r²SCAN run on aluminium nitride, pair made of gallium at the aluminum position and zirconium at the aluminum position, charge +1 (remark: such values missed their lab check) finished: initial-state chemical shift of the nitrogen 1s binding energy for one atom 1.2 Å from the centre of the defect, referenced to the perfect lattice = 1.03 eV, initial-state chemical shift of the nitrogen 1s binding energy for one atom 2.1 Å from the centre of the defect, referenced to the perfect lattice = 0.74 eV, initial-state N 1s core-level binding-energy shift relative to the perfect crystal, averaged over 2 atoms 2.5 Å from the defect center = 0.68 eV, initial-state N 1s core-level binding-energy shift relative to the perfect crystal, averaged over 2 atoms 3.2 Å from the defect center = 0.73 eV, initial-state chemical shift of the nitrogen 1s binding energy for one atom 3.4 Å from the centre of the defect, referenced to the perfect lattice = 0.60 eV, initial-state chemical shift of the nitrogen 1s binding energy for one atom 4.3 Å from the centre of the defect, referenced to the perfect lattice = 0.91 eV
r²SCAN run on gallium mononitride, pair made of aluminum at the gallium position and tin at the gallium position, charge +1 (remark: such values missed their lab check) finished: initial-state chemical shift of the nitrogen 1s binding energy for one atom 1.1 Å from the centre of the defect, referenced to the perfect lattice = 0.64 eV, initial-state chemical shift of the nitrogen 1s binding energy for one atom 2.4 Å from the centre of the defect, referenced to the perfect lattice = 0.20 eV, initial-state chemical shift of the nitrogen 1s binding energy for one atom 2.5 Å from the centre of the defect, referenced to the perfect lattice = 0.19 eV, initial-state N 1s core-level binding-energy shift relative to the perfect crystal, averaged over 2 atoms 2.6 Å from the defect center = 0.79 eV, initial-state chemical shift of the nitrogen 1s binding energy for one atom 3.3 Å from the centre of the defect, referenced to the perfect lattice = 0.09 eV, initial-state chemical shift of the nitrogen 1s binding energy for one atom 3.5 Å from the centre of the defect, referenced to the perfect lattice = 0.80 eV